DFT results

Mn2FeZnC [P4/mmm]
functional: DFT (r2SCAN)
bulk resistivity times mean free path along the axis where the product is largest: 25.8 ×10⁻¹⁶ Ω m²